{"compound": "cubic BaOsO3", "method": "DFT (r2SCAN)", "bulk modulus [GPa]": 196}
{"compound": "Sr2TiGeO6", "space_group": "I41/amd", "method": "hybrid DFT (HSE06)", "calculated least direct gap [eV]": 3.93, "calculated band gap with spin-orbit coupling [eV]": 3.91}
{"compound": "CuIn2Si2N5", "space_group": "P21", "method": "r²SCAN+rVV10", "formation energy [eV/atom]": -0.62}
{"compound": "Ag2CdSiTe2Se2", "space_group": "C2", "method": "r²SCAN+rVV10", "net magnetic moment [μB/atom]": 0.00}
{"compound": "HgCd2BeTe4", "space_group": "Cmc21", "method": "r²SCAN+rVV10", "net magnetic moment [μB/atom]": 0.00}
{"compound": "Mn9FeZnAl4B10", "space_group": "Amm2", "method": "DFT (PBEsol)", "net magnetic moment [μB/atom]": 0.00}
{"compound": "KNa13LaTcSi4O20", "space_group": "I-4", "system": "start: HSE06", "method": "derived from G0W0@HSE06", "widening of HSE06's gap by G0W0 [eV]": 2.28}
{"compound": "MnCuZnP2", "space_group": "Pnma", "method": "r²SCAN+rVV10", "net magnetic moment [μB/atom]": 0.00}